Relaxed structures from a DFT study of these cases:
- an In vacancy with added 2 H near the interface of amorphous HfO2 on amorphous In2O3
- an In vacancy near the interface of amorphous HfO2 on amorphous In2O3

They can include metastable forms and reference structures, such as a clean host or a free molecule. Learned potentials proposed many of the starting structures, and made any amorphous part.

A periodic cell (H2Hf40In51O158, charge -1), relaxed in HSE06:
251
Lattice="11 0 0 0 11 0 0 0 26.2338" pbc="T T T"
O 10.877 9.528 0.025
Hf 7.705 8.194 0.222
O 5.848 9.505 0.194
Hf 5.501 5.584 0.345
O 9.512 7.2 0.275
O 0.026 4.588 0.379
In 9.853 0.279 0.629
O 1.063 0.872 0.571
In 1.788 5.763 0.635
O 3.857 6.575 0.632
O 7.748 0.869 0.728
O 2.724 3.728 0.996
O 2.822 9.714 1.113
In 5.741 0.383 1.364
In 0.769 2.948 1.419
O 3.794 1.332 1.6
In 4.4 8.411 1.573
O 6.476 7.252 1.68
O 8.644 9.336 1.696
O 9.9 2.014 1.904
In 10.685 8.349 1.93
In 7.948 2.937 2.046
O 5.623 4.644 2.09
O 1.461 7.27 2.134
In 2.124 0.177 2.45
O 6.14 2.028 2.63
In 4.213 3.139 2.677
O 1.002 4.775 2.889
O 8.324 4.84 2.883
O 5.556 10.037 3.012
O 0.232 10.161 3.045
O 1.351 1.979 3.266
In 7.438 9.191 3.342
In 6.593 5.949 3.436
O 4.246 7.562 3.501
In 10.168 5.353 3.657
In 2.386 6.496 3.816
O 10.017 7.451 3.772
In 10.284 1.537 3.938
O 8.268 2.175 4.119
O 3.515 4.592 4.134
In 6.353 1.055 4.545
O 2.651 10.576 4.484
O 4.311 2.121 4.593
In 1.637 3.637 4.62
O 7.184 7.595 4.563
O 10.484 3.495 4.807
O 7.923 10.565 4.78
In 4.242 9.092 4.964
In 0.792 9.607 5.019
O 2.258 8.084 5.336
O 6.455 4.988 5.36
O 10.71 0.492 5.645
O 1.354 5.594 5.592
In 8.324 3.594 5.661
O 9.252 5.503 5.747
In 8.962 7.518 5.683
In 4.813 3.713 5.83
O 5.088 10.859 5.896
In 3.191 0.908 6.076
O 6.66 2.404 6.239
O 1.819 2.522 6.345
O 10.311 8.928 6.415
In 9.001 10.599 6.569
O 4.737 7.985 6.728
In 10.896 4.879 7.009
In 6.07 6.308 7.033
In 2.696 6.753 7
O 4.248 5.216 7.182
O 9.683 3.131 7.431
O 7.555 7.792 7.388
In 0.384 1.583 7.535
O 4.218 2.319 7.503
O 1.846 10.909 7.574
In 5.939 1.097 7.74
O 7.398 10.569 7.836
O 1.741 4.96 8.171
O 10.452 6.499 8.195
In 5.842 9.107 8.336
O 10.079 0.17 8.356
O 7.438 5.269 8.525
O 1.788 7.771 8.521
In 0.488 9.378 8.571
In 3.156 3.621 8.702
O 4.634 10.739 8.724
In 8.719 7.083 8.981
O 7.049 1.851 9.319
O 1.602 2.161 9.321
In 8.633 3.439 9.318
O 5.32 7.215 9.275
In 2.854 0.348 9.556
In 1.002 6.066 9.742
H 4.441 7.244 9.744
O 9.702 8.919 9.667
In 8.47 0.042 9.879
O 10.393 4.415 9.99
O 4.57 4.173 10.149
In 6.313 5.583 10.278
O 6.814 9.665 10.267
O 1.568 9.972 10.395
H 7.155 8.827 10.621
O 9.43 1.825 10.697
In 5.648 2.432 10.867
O 3.091 6.937 10.868
O 7.955 7.155 10.939
In 0.354 2.834 11
O 7.341 3.879 10.998
O 3.808 1.459 11.09
O 1.738 4.554 11.447
O 0.376 7.074 11.44
In 9.732 8.364 11.693
In 2.042 8.48 11.737
In 3.701 5.3 11.968
O 8.722 10.199 12.134
O 6.747 1.316 12.197
O 5.704 5.906 12.18
In 8.336 2.772 12.431
O 1.032 1.712 12.727
O 10.195 3.718 12.839
In 0.24 5.442 12.801
In 3.042 2.134 12.93
In 7.249 6.98 12.99
O 4.445 3.6 13.089
In 6.811 10.509 13.054
O 0.229 9.153 13.172
O 9.35 7.072 13.372
O 6.005 8.679 13.378
O 3.134 8.954 13.428
In 10.025 10.764 13.698
O 9.225 1.637 13.981
O 7.129 3.484 14.13
O 1.511 4.02 14.226
O 3.994 6.044 14.211
O 3.63 0.863 14.455
Hf 0.134 2.62 14.543
O 0.802 6.461 14.523
In 2.094 10.328 14.594
Hf 5.413 4.411 14.76
O 6.821 6.056 14.774
Hf 4.456 8.082 14.788
Hf 10.405 7.849 15.02
O 8.942 9.353 14.961
O 6.884 0.392 15.079
O 0.458 0.526 15.079
Hf 2.384 5.468 15.476
Hf 7.892 2.292 15.574
O 9.675 3.671 15.618
O 1.013 8.859 15.72
O 3.573 3.866 15.897
O 3.701 9.745 15.982
Hf 4.856 0.657 16.123
O 5.973 8.327 16.053
O 5.863 2.608 16.248
O 9.277 6.582 16.314
O 3.217 7.211 16.271
O 9.137 0.987 16.53
O 0.916 2.439 16.532
Hf 7.114 6.883 16.611
Hf 8.131 10.241 16.63
O 5.65 5.361 16.75
Hf 9.389 4.736 17.257
O 1.696 5.074 17.335
Hf 2.248 8.626 17.314
O 10.111 9.848 17.339
Hf 0.064 0.753 17.423
O 7.995 3.288 17.439
O 6.11 10.659 17.372
O 3.63 1.198 17.566
Hf 2.54 3.131 17.61
O 7.961 8.48 17.801
O 1.581 10.475 17.894
Hf 6.197 3.998 18.012
O 0.666 7.514 18.102
O 7.635 5.632 18.285
O 4.369 3.424 18.566
O 10.592 4.468 18.768
O 8.175 10.721 18.801
O 1.491 1.716 18.941
Hf 10.028 8.579 18.895
O 10.083 1.577 19.053
O 3.217 9.066 19.138
Hf 6.466 9.743 19.107
Hf 1.197 5.845 19.332
O 5.847 7.842 19.349
Hf 2.907 0.194 19.364
O 2.105 3.931 19.612
O 3.124 6.287 19.578
O 9.008 7.203 19.949
O 4.932 10.812 19.905
Hf 0.225 2.959 20.123
O 6.082 4.5 20.097
Hf 7.116 6.425 20.254
O 10.377 9.938 20.294
Hf 8.887 0.656 20.425
Hf 4.056 3.69 20.526
Hf 3.997 7.702 20.489
O 0.434 7.513 20.578
O 7.161 1.851 20.654
O 3.625 1.736 20.818
O 7.112 10.239 21.08
O 0.274 4.965 21.155
O 1.894 10.764 21.182
O 9.577 2.507 21.336
O 8.404 5.148 21.321
O 5.444 6.725 21.526
Hf 5.608 0.804 21.572
Hf 9.869 6.558 21.846
Hf 0.816 9.137 21.761
Hf 7.397 3.529 21.871
O 1.087 2.518 21.98
O 3.177 4.75 21.982
O 7.782 7.589 22.042
O 2.736 8.095 22.012
O 5.33 2.886 22.179
O 9.264 0.157 22.389
O 9.985 8.543 22.655
O 4.225 10.949 22.733
Hf 2.466 1.104 22.807
Hf 8.016 9.582 22.876
Hf 1.299 4.484 23
O 6.417 4.83 23.207
O 0.66 6.507 23.156
Hf 10.219 1.803 23.267
Hf 6.431 6.85 23.409
O 6.749 0.346 23.523
O 8.192 2.787 23.515
Hf 4.4 4.427 23.635
O 6.131 8.871 23.626
O 0.801 0.608 23.76
O 2.979 2.844 23.831
O 1.128 9.054 23.835
O 9.25 6.286 23.93
O 10.74 3.678 23.978
O 4.525 6.471 24.009
Hf 2.583 7.337 23.998
O 2.477 5.257 24.483
Hf 5.009 10.328 24.55
Hf 10.45 7.904 24.704
O 8.562 9.034 24.8
O 3.123 0.471 24.879
O 3.49 8.957 24.87
O 9.382 1.144 25.018
Hf 7.452 1.776 25.114
In 9.429 4.748 25.334
O 6.856 6.603 25.443
O 4.952 3.958 25.533
O 5.483 1.178 25.587
O 1.26 7.374 25.606
Hf 1.798 10.106 25.582
In 3.544 2.278 25.889
O 7.898 3.575 26.178

A periodic cell (H2Hf40In51O158, charge -1), relaxed in HSE06:
251
Lattice="11 0 0 0 11 0 0 0 26.2338" pbc="T T T"
O 10.892 9.507 0.039
Hf 7.717 8.183 0.238
O 5.821 9.514 0.23
Hf 5.471 5.602 0.307
O 9.513 7.193 0.294
O 0.007 4.56 0.385
In 9.842 0.248 0.613
O 1.068 0.854 0.558
O 3.814 6.574 0.609
O 7.748 0.859 0.717
In 1.757 5.741 0.703
O 2.721 3.717 0.984
O 2.811 9.717 1.109
In 5.738 0.405 1.351
In 0.774 2.907 1.396
In 4.357 8.39 1.54
O 3.79 1.331 1.588
O 6.44 7.28 1.666
O 8.668 9.344 1.703
O 9.916 1.97 1.884
In 7.972 2.908 2.007
In 10.712 8.361 1.952
O 5.576 4.702 2.067
O 1.494 7.29 2.17
In 2.143 0.167 2.454
O 6.124 2.1 2.571
In 4.206 3.167 2.651
O 1.02 4.762 2.846
O 8.323 4.813 2.837
O 0.255 10.159 3.098
O 5.662 10.23 3.121
O 1.364 1.957 3.258
In 7.457 9.206 3.349
In 6.614 5.938 3.409
O 4.236 7.672 3.513
In 10.174 5.297 3.599
O 10.058 7.398 3.748
In 10.287 1.462 3.917
In 2.402 6.528 3.862
O 8.267 2.117 4.059
O 3.503 4.625 4.133
In 6.336 1.027 4.454
O 7.229 7.573 4.497
O 2.697 10.563 4.488
O 4.301 2.153 4.566
In 1.633 3.632 4.594
O 10.491 3.429 4.746
O 7.939 10.542 4.825
In 4.261 9.099 5.065
In 0.861 9.633 5.086
O 6.451 5.016 5.353
O 2.302 8.065 5.434
In 8.321 3.545 5.607
O 1.311 5.582 5.579
In 9.039 7.441 5.629
O 10.679 0.445 5.654
O 9.273 5.417 5.67
In 4.819 3.755 5.812
O 5.085 10.909 5.949
In 3.186 0.962 6.037
O 6.654 2.396 6.146
O 1.786 2.521 6.336
O 10.415 8.853 6.442
In 8.991 10.453 6.58
O 4.779 8.081 6.859
In 10.845 4.799 6.98
In 6.1 6.365 7.055
In 2.633 6.668 7.057
O 4.243 5.263 7.168
O 7.74 7.736 7.215
O 9.661 3.009 7.388
In 0.34 1.522 7.483
O 4.23 2.34 7.472
O 1.862 10.86 7.478
In 5.977 1.094 7.604
O 7.393 10.508 7.902
O 1.673 4.893 8.149
O 10.289 6.402 8.206
O 10.128 0.005 8.338
O 7.446 4.965 8.469
In 5.845 9.084 8.494
O 1.746 7.614 8.646
In 0.348 9.13 8.554
In 3.122 3.579 8.697
O 4.626 10.825 8.871
In 8.469 6.933 9.016
O 6.085 7.132 9.157
O 6.894 1.892 9.316
O 1.532 2.113 9.308
In 8.571 3.319 9.305
In 2.621 0.256 9.461
In 0.733 5.905 9.705
O 9.547 8.767 9.705
O 10.387 4.208 9.886
In 8.624 10.741 9.861
O 4.356 4.35 10.154
In 6.218 5.272 10.179
O 1.377 9.89 10.347
O 6.664 9.963 10.394
In 5.568 0.88 10.556
O 9.333 1.617 10.688
In 0.272 2.779 11.038
O 3.625 1.164 11.108
O 8.265 6.627 11.092
O 7.584 3.936 11.189
O 1.71 4.635 11.398
O 0.453 7.052 11.405
O 3.416 7.253 11.45
H 4.197 7.711 11.816
In 9.616 8.072 11.768
In 1.817 8.599 11.896
In 3.674 5.21 11.974
O 5.835 5.787 12.209
O 8.742 9.986 12.15
In 8.035 2.247 12.304
O 6.46 0.865 12.414
H 5.838 6.747 12.447
In 6.715 9.799 12.51
O 1.058 1.838 12.727
O 10.028 3.834 12.829
In 3.126 2.037 12.91
In 8.096 5.288 12.861
In 0.363 5.43 12.896
O 5.545 8.303 13.032
O 4.346 3.621 13.169
O 0.075 9.021 13.218
O 9.597 6.707 13.469
O 3 9.123 13.5
In 9.897 10.655 13.792
O 9.204 1.593 13.908
O 7.15 3.399 13.959
O 4.059 6.041 14.245
O 1.422 4.087 14.296
Hf 0.081 2.632 14.528
O 1.049 6.593 14.504
O 3.623 0.931 14.561
O 7.093 5.813 14.691
Hf 4.389 8.102 14.737
Hf 5.423 4.387 14.763
In 2.11 10.437 14.79
O 0.399 0.531 15.02
Hf 10.504 7.799 15.032
O 8.94 9.234 15.05
O 6.915 0.492 15.33
Hf 2.445 5.485 15.529
Hf 7.901 2.297 15.569
O 9.646 3.679 15.611
O 6.088 8.31 15.734
O 1.022 8.891 15.789
O 3.575 3.855 15.915
O 3.756 9.764 16.033
Hf 4.918 0.629 16.147
O 5.882 2.759 16.177
O 3.249 7.228 16.316
O 9.388 6.567 16.353
Hf 7.204 6.889 16.417
O 9.193 1.012 16.495
O 0.93 2.418 16.499
O 5.66 5.476 16.661
Hf 8.113 10.269 16.661
Hf 9.383 4.726 17.284
Hf 0.067 0.759 17.44
O 1.711 5.07 17.364
Hf 2.274 8.618 17.366
O 10.114 9.885 17.396
O 6.027 10.493 17.403
O 7.976 3.28 17.463
O 3.717 1.233 17.619
Hf 2.554 3.113 17.606
O 7.94 8.47 17.783
O 1.653 10.512 17.835
Hf 6.187 4.091 17.946
O 0.693 7.512 18.129
O 7.636 5.671 18.21
O 4.374 3.516 18.541
O 10.599 4.45 18.779
O 8.131 10.778 18.777
O 1.497 1.705 18.936
Hf 10.037 8.551 18.885
O 10.091 1.57 19.06
Hf 6.478 9.705 19.137
O 3.191 9.059 19.198
Hf 1.214 5.826 19.349
Hf 2.936 0.195 19.367
O 5.829 7.825 19.389
O 2.116 3.911 19.623
O 3.136 6.278 19.6
O 9.023 7.172 19.936
O 4.945 10.779 19.938
Hf 0.238 2.946 20.13
O 6.118 4.509 20.066
Hf 7.126 6.416 20.23
O 10.366 9.911 20.288
Hf 8.89 0.646 20.425
Hf 4.079 3.697 20.511
Hf 4.003 7.683 20.532
O 0.446 7.499 20.601
O 7.175 1.842 20.669
O 3.648 1.737 20.799
O 7.147 10.237 21.091
O 0.286 4.951 21.16
O 1.896 10.759 21.188
O 9.589 2.495 21.337
O 8.413 5.146 21.321
O 5.458 6.688 21.55
Hf 5.627 0.797 21.577
Hf 0.824 9.126 21.773
Hf 7.415 3.524 21.867
Hf 9.877 6.551 21.85
O 1.094 2.497 21.986
O 3.194 4.741 21.971
O 7.795 7.593 22.028
O 2.741 8.074 22.053
O 5.346 2.893 22.165
O 9.29 0.142 22.387
O 9.996 8.532 22.668
O 4.237 10.942 22.735
Hf 2.48 1.093 22.805
Hf 8.036 9.573 22.884
Hf 1.314 4.472 23
O 6.445 4.811 23.225
O 0.652 6.483 23.177
Hf 10.234 1.787 23.264
Hf 6.471 6.831 23.411
O 6.762 0.333 23.517
O 8.214 2.771 23.505
Hf 4.417 4.42 23.623
O 6.148 8.855 23.64
O 0.821 0.585 23.772
O 2.996 2.835 23.818
O 9.23 6.279 23.93
O 1.13 9.027 23.859
O 10.755 3.662 23.977
Hf 2.592 7.314 24.039
O 4.563 6.455 24.054
O 2.502 5.239 24.463
Hf 5.017 10.314 24.552
Hf 10.455 7.879 24.721
O 8.57 9.028 24.816
O 3.139 0.469 24.873
O 3.493 8.951 24.889
O 9.39 1.119 25.006
Hf 7.462 1.762 25.097
In 9.43 4.725 25.315
O 4.957 3.948 25.527
O 6.88 6.596 25.452
O 5.492 1.173 25.566
O 1.246 7.318 25.626
Hf 1.794 10.125 25.568
In 3.559 2.277 25.877
O 7.909 3.551 26.153

A periodic cell (H2Hf40In51O158, charge +2, net moment 1 μB), relaxed in HSE06:
251
Lattice="11 0 0 0 11 0 0 0 26.2338" pbc="T T T"
O 10.762 9.46 0.02
O 9.453 7.122 0.319
Hf 7.639 8.07 0.29
O 5.774 9.404 0.293
In 1.795 5.504 0.424
O 10.959 4.442 0.48
Hf 5.568 5.454 0.451
O 0.906 0.816 0.587
O 3.826 6.344 0.577
In 9.714 0.175 0.73
O 7.688 0.879 0.801
O 2.678 3.531 1.05
In 4.057 8.348 1.071
O 2.489 9.66 1.081
In 0.65 2.758 1.393
In 5.819 0.211 1.533
O 3.825 1.116 1.618
O 6.573 6.951 1.643
O 8.547 9.326 1.745
In 10.528 8.3 1.944
O 1.222 6.997 2
O 9.784 1.879 2.127
In 7.909 2.877 2.123
O 5.47 4.58 2.28
In 2.027 0.138 2.464
In 4.259 2.919 2.59
O 8.373 4.807 2.731
O 6.15 1.958 2.812
O 1.089 5.037 3.005
O 3.974 7.944 3.102
O 0.266 9.986 3.082
O 1.278 1.999 3.258
O 5.912 10.243 3.403
In 6.734 5.882 3.466
In 2.382 6.745 3.719
In 7.761 9.065 3.667
In 10.092 5.312 3.756
O 9.599 7.509 3.785
In 10.16 1.67 4.207
O 8.216 2.392 4.516
O 6.504 7.695 4.5
O 2.713 10.768 4.505
O 3.776 2.646 4.599
In 1.819 3.608 4.619
In 6.534 0.97 4.714
In 4.333 9.189 4.787
O 10.775 3.575 4.885
O 8.204 10.615 4.944
O 3.153 5.27 5.041
In 0.913 9.786 5.076
O 2.274 8.19 5.208
O 6.316 5.171 5.434
O 9 5.326 5.601
O 0.637 6.129 5.651
O 10.762 0.53 5.778
In 4.735 3.964 5.92
O 5.008 10.948 5.985
In 9.848 7.21 6.065
In 3.137 1.014 6.195
In 7.874 3.676 6.228
O 6.176 2.383 6.336
In 6.34 7.07 6.497
O 1.822 2.708 6.593
O 10.779 8.992 6.638
In 2.545 6.597 6.74
O 4.436 7.904 6.67
In 9.099 10.292 6.77
In 10.81 4.603 6.871
O 8.154 8.088 6.871
O 9.696 3.009 7.629
O 4.213 4.992 7.627
O 1.852 10.988 7.647
In 0.299 1.536 7.685
O 7.291 10.286 7.868
In 5.684 0.65 7.962
O 3.927 1.808 8.096
O 1.498 5.077 8.133
O 9.878 6.209 8.057
O 7.408 4.544 8.168
O 10.012 0.075 8.544
O 2.106 7.766 8.465
In 2.887 3.588 8.633
In 0.74 9.471 8.595
O 6.144 7.125 8.667
In 4.242 8.244 8.905
In 8.344 7.644 8.95
O 4.504 10.245 9.137
In 5.757 5.162 9.191
O 7.578 9.737 9.174
O 6.812 1.619 9.399
O 1.443 2.213 9.464
In 8.795 3.787 9.493
In 0.469 6.373 9.465
O 10.35 8.311 9.584
In 2.922 0.526 9.689
In 8.445 0.445 10.122
O 4.377 4.02 10.18
O 10.45 4.733 10.386
O 1.678 10.019 10.463
O 9.51 2.144 10.737
O 3.745 7.335 10.841
In 5.629 2.321 11.04
O 8.254 7.413 10.984
In 0.442 3.003 11.145
O 7.266 3.82 11.067
O 3.774 1.455 11.368
H 6.479 4.959 11.515
O 0.82 7.038 11.481
O 5.964 5.833 11.569
In 10.015 8.337 11.666
O 1.994 4.386 11.84
In 2.284 8.533 11.75
In 3.866 5.4 11.862
O 9.092 10.287 11.855
O 7.057 1.11 12.08
H 5.624 8.763 12.192
In 8.381 2.84 12.54
O 0.933 1.626 12.768
In 0.254 5.54 12.846
In 7.435 6.849 12.76
O 4.678 3.641 13.032
O 10.265 3.762 13.006
O 6.142 8.707 13.007
In 2.962 2.445 13.074
In 10.522 0.045 13.229
O 0.351 9.157 13.216
O 9.536 7.023 13.344
In 7.403 10.474 13.271
O 3.326 9.022 13.464
O 9.247 1.541 14.003
O 3.96 6.076 14.064
O 7.211 3.427 14.238
O 1.639 3.845 14.368
O 6.661 6.104 14.513
O 3.613 1.037 14.563
O 8.791 9.412 14.599
Hf 0.125 2.617 14.656
O 0.77 6.412 14.69
In 2.26 10.407 14.677
Hf 5.456 4.334 14.785
Hf 4.507 8.055 14.828
Hf 10.465 8.05 15.05
O 6.873 0.38 15.112
O 0.517 0.524 15.131
Hf 2.427 5.471 15.48
Hf 7.95 2.188 15.69
O 9.657 3.562 15.718
O 6.267 8.453 15.7
O 1.239 8.84 15.655
O 3.67 3.889 15.913
O 3.854 9.739 16.018
Hf 4.889 0.646 16.169
O 9.192 6.487 16.215
O 5.914 2.579 16.305
O 3.372 7.186 16.296
Hf 7.185 6.832 16.458
Hf 8.071 10.035 16.468
O 9.141 0.776 16.606
O 0.888 2.44 16.64
O 5.768 5.348 16.669
O 9.991 9.228 16.857
Hf 9.375 4.72 17.31
O 1.774 5.059 17.346
Hf 0.096 0.769 17.41
Hf 2.241 8.541 17.368
O 6.236 10.698 17.435
O 8.03 3.212 17.545
O 3.628 1.147 17.609
Hf 2.578 3.127 17.651
O 7.762 8.357 17.745
O 1.46 10.377 17.916
Hf 6.23 3.979 18.014
O 0.672 7.475 18.119
O 7.643 5.615 18.258
O 4.396 3.418 18.574
O 10.621 4.441 18.778
Hf 9.911 8.594 18.831
O 8.483 10.334 18.818
O 1.505 1.668 18.959
O 10.085 1.522 19.062
Hf 6.553 9.675 19.11
O 3.191 9.045 19.153
Hf 2.911 0.145 19.388
Hf 1.202 5.815 19.362
O 5.824 7.847 19.403
O 2.125 3.887 19.631
O 3.124 6.28 19.592
O 9.004 7.209 19.926
O 4.959 10.724 19.915
Hf 0.229 2.905 20.141
O 6.119 4.445 20.095
Hf 7.113 6.385 20.248
O 10.476 9.873 20.274
Hf 8.941 0.553 20.455
Hf 4.083 3.643 20.547
Hf 4 7.687 20.515
O 7.205 1.766 20.642
O 0.448 7.401 20.628
O 3.648 1.676 20.809
O 7.18 10.208 21.062
O 0.262 4.87 21.18
O 1.908 10.712 21.22
O 8.414 5.099 21.296
O 9.594 2.421 21.373
O 5.431 6.635 21.5
Hf 5.623 0.745 21.554
Hf 0.805 9.061 21.743
Hf 7.421 3.468 21.863
Hf 9.875 6.494 21.858
O 1.086 2.44 22.008
O 3.174 4.654 22.018
O 2.74 8.07 22.047
O 7.767 7.518 22.057
O 5.361 2.821 22.163
O 9.3 0.068 22.414
O 9.976 8.468 22.671
Hf 2.462 1.039 22.816
O 4.236 10.91 22.752
Hf 8.006 9.507 22.91
Hf 1.286 4.4 23.001
O 0.679 6.422 23.149
O 6.412 4.771 23.209
Hf 10.194 1.736 23.325
Hf 6.363 6.801 23.393
O 6.75 0.286 23.55
O 8.188 2.738 23.545
O 6.075 8.829 23.602
Hf 4.412 4.35 23.662
O 0.801 0.558 23.846
O 3.02 2.754 23.851
O 4.446 6.404 23.928
O 1.104 8.984 23.851
O 10.751 3.599 24.038
O 9.277 6.193 23.963
Hf 2.54 7.274 24.002
O 2.444 5.154 24.537
Hf 4.993 10.291 24.551
Hf 10.399 7.825 24.735
O 8.482 8.912 24.817
O 3.112 0.383 24.891
O 3.465 8.85 25.021
O 9.33 1.082 25.085
Hf 7.409 1.732 25.139
In 9.386 4.657 25.365
O 6.75 6.558 25.416
Hf 1.627 10.14 25.516
O 4.967 3.854 25.574
O 1.197 7.242 25.613
O 5.487 1.052 25.652
In 3.591 2.163 25.889
O 7.816 3.548 26.231

A periodic cell (Hf40In52O158), relaxed in r2SCAN:
250
Lattice="11 0 0 0 11 0 0 0 26.2338" pbc="T T T"
O 10.781 9.334 0.052
Hf 5.366 5.517 0.169
O 9.389 7.022 0.312
Hf 7.609 8.074 0.254
O 5.793 9.459 0.253
O 0.88 0.651 0.54
O 3.635 6.421 0.489
In 9.63 0.061 0.691
O 2.477 3.438 0.725
O 7.602 0.869 0.803
O 10.816 4.461 0.788
In 1.715 5.502 0.886
O 2.591 9.614 1.113
In 0.583 2.604 1.208
In 4.211 8.302 1.251
In 5.699 0.3 1.509
O 6.219 7.131 1.514
O 3.745 1.22 1.622
O 8.532 9.309 1.687
O 5.454 4.556 1.929
O 9.74 1.783 1.999
In 10.546 8.321 2.005
In 7.848 2.874 2.077
In 2.053 0.1 2.478
O 0.668 6.632 2.49
In 4.064 3.133 2.593
O 8.269 4.886 2.596
O 6.008 2.036 2.82
O 2.547 4.757 2.94
O 1.229 1.949 3.173
In 6.521 5.856 3.242
O 3.744 7.887 3.218
O 0.308 9.975 3.152
O 5.779 10.208 3.334
In 9.986 5.54 3.571
In 7.677 9.053 3.639
O 9.412 7.733 3.831
In 2.231 6.649 4.029
In 10.209 1.649 4.068
O 8.213 2.318 4.287
O 6.426 7.608 4.383
In 1.754 3.597 4.513
O 10.616 3.713 4.501
O 2.702 10.784 4.548
In 6.435 1.028 4.676
O 3.716 2.654 4.703
In 4.316 9.232 4.741
O 7.985 10.575 4.991
O 6.082 4.927 5.081
O 0.378 6.072 5.241
In 0.912 9.806 5.193
O 8.54 5.643 5.465
O 2.305 8.214 5.501
O 2.941 5.322 5.609
O 10.6 0.529 5.746
In 8.07 3.705 5.859
In 9.771 7.256 6.018
O 5.031 0.098 6.054
In 3.109 1.12 6.206
In 4.567 4.017 6.165
O 6.395 2.549 6.331
In 6.465 6.692 6.287
O 1.397 2.775 6.463
O 4.821 8.19 6.552
O 10.628 9.035 6.658
In 0.183 4.604 6.843
In 8.903 10.313 6.814
O 7.979 8.097 7.037
In 3.01 6.874 7.123
O 9.597 3.181 7.459
O 4.862 5.675 7.541
O 1.805 0.063 7.618
In 0.124 1.533 7.64
O 3.938 2.562 7.697
O 10.169 6.199 7.845
In 5.785 1.418 7.967
In 5.668 9.413 7.987
O 7.264 10.793 8.075
O 1.81 5.095 8.244
O 7.58 5.297 8.516
O 9.94 0.028 8.583
O 1.866 7.807 8.565
In 0.576 9.464 8.624
O 4.545 10.918 8.832
In 8.442 7.224 8.963
O 6.155 7.754 9.143
In 2.81 3.605 9.26
O 1.337 2.108 9.448
O 6.924 2.241 9.497
In 8.666 3.737 9.464
In 5.779 5.667 9.451
In 0.561 6.345 9.474
In 2.786 0.456 9.713
O 10.182 8.238 9.651
In 8.151 0.345 10.107
O 4.533 4.222 10.205
O 10.472 4.622 10.205
O 1.515 10.056 10.503
O 9.399 2.038 10.684
O 6.589 10.097 10.893
O 3.704 1.712 11.139
In 0.305 2.881 11.148
O 3.654 7.447 11.117
O 8.071 7.361 11.071
In 5.641 2.651 11.22
In 5.701 8.253 11.196
O 7.557 4.212 11.381
O 0.752 6.95 11.502
O 2.092 4.231 11.558
O 5.804 6.153 11.579
In 9.816 8.28 11.75
In 2.077 8.564 11.833
O 9.055 10.319 11.906
In 3.835 5.493 11.995
O 6.936 1.379 12.216
In 8.45 2.762 12.562
In 7.663 5.973 12.618
O 0.92 1.549 12.81
In 0.301 5.501 12.918
In 2.93 2.442 13.01
O 4.702 3.651 13.024
O 10.321 3.718 12.967
In 7.089 10.436 13.002
O 0.278 9.019 13.224
O 5.88 8.736 13.254
O 9.555 6.796 13.352
In 10.374 10.893 13.41
O 3.176 9.032 13.525
O 9.315 1.571 14.078
O 4.009 6.051 14.127
O 1.657 3.899 14.248
O 7.258 3.433 14.285
O 3.641 1.066 14.521
O 6.734 5.993 14.521
O 8.898 9.351 14.604
Hf 0.178 2.581 14.658
O 0.83 6.388 14.749
Hf 4.587 8.111 14.729
Hf 5.487 4.285 14.839
In 2.273 10.428 14.752
O 6.907 0.332 15.044
Hf 10.486 7.99 15.104
O 0.502 0.469 15.183
Hf 2.483 5.482 15.543
Hf 7.974 2.136 15.691
O 9.726 3.561 15.719
O 1.244 8.807 15.703
O 6.284 8.4 15.824
O 3.652 3.828 15.911
O 3.926 9.749 15.994
Hf 4.926 0.613 16.144
O 9.256 6.476 16.243
O 5.935 2.554 16.306
O 3.395 7.168 16.334
Hf 7.202 6.773 16.431
Hf 8.084 9.971 16.407
O 9.146 0.725 16.614
O 0.937 2.384 16.62
O 5.759 5.308 16.701
O 10.041 9.251 16.892
Hf 9.419 4.694 17.32
Hf 0.112 0.693 17.412
O 1.794 5.016 17.383
Hf 2.256 8.454 17.404
O 6.278 10.686 17.414
O 8.075 3.173 17.543
O 3.654 1.105 17.594
Hf 2.6 3.067 17.655
O 7.831 8.303 17.763
O 1.517 10.333 17.904
Hf 6.273 3.935 18.031
O 0.678 7.421 18.17
O 7.67 5.575 18.259
O 4.425 3.375 18.558
O 10.643 4.381 18.798
Hf 9.894 8.559 18.827
O 8.494 10.295 18.834
O 1.513 1.601 18.959
O 10.098 1.464 19.064
Hf 6.569 9.629 19.087
O 3.202 8.964 19.208
Hf 2.933 0.074 19.383
Hf 1.232 5.757 19.413
O 5.85 7.798 19.451
O 2.141 3.814 19.637
O 3.161 6.216 19.628
O 9.082 7.107 19.92
O 4.98 10.691 19.877
O 6.152 4.402 20.096
Hf 0.245 2.842 20.15
Hf 7.15 6.342 20.244
O 10.491 9.786 20.302
Hf 8.953 0.495 20.454
Hf 4.098 3.564 20.532
O 7.215 1.692 20.591
Hf 4.024 7.61 20.601
O 0.544 7.315 20.72
O 3.629 1.608 20.806
O 7.178 10.134 21.057
O 0.288 4.809 21.206
O 1.929 10.61 21.213
O 8.443 5.048 21.302
O 9.581 2.398 21.368
Hf 5.634 0.672 21.555
O 5.471 6.56 21.575
Hf 7.471 3.387 21.822
Hf 0.852 8.971 21.811
Hf 9.907 6.432 21.882
O 1.052 2.36 22.026
O 3.193 4.609 21.962
O 7.816 7.498 22.013
O 5.39 2.743 22.125
O 2.797 7.928 22.177
O 9.298 0.03 22.411
O 10.012 8.424 22.703
O 4.238 10.803 22.715
Hf 2.454 0.941 22.805
Hf 8.02 9.467 22.907
Hf 1.295 4.326 23.055
O 6.472 4.669 23.18
Hf 10.191 1.696 23.34
O 0.613 6.319 23.27
Hf 6.546 6.676 23.418
O 6.742 0.2 23.508
O 8.191 2.627 23.502
Hf 4.443 4.277 23.581
O 6.123 8.705 23.65
O 0.777 0.441 23.811
O 3.035 2.675 23.753
O 9.164 6.162 23.933
O 1.135 8.837 23.944
O 10.771 3.54 24.159
O 4.639 6.277 24.175
Hf 2.593 7.142 24.191
O 2.543 5.074 24.44
Hf 5 10.194 24.542
O 3.095 0.3 24.849
Hf 10.419 7.732 24.769
O 8.507 8.894 24.831
O 3.502 8.782 25.046
O 9.292 0.98 25.066
Hf 7.384 1.709 25.128
O 6.918 6.428 25.438
O 4.98 3.759 25.475
In 9.373 4.761 25.521
O 5.449 1.018 25.578
Hf 1.67 10.046 25.561
O 1.155 7.059 25.744
In 3.573 2.116 25.811
O 7.868 3.458 26.175
